InGaBi2 (Pmm2)
functional: TASK
density of states N(E) averaged over approximately EF ± 0.2 eV: 0.394 states/eV per atom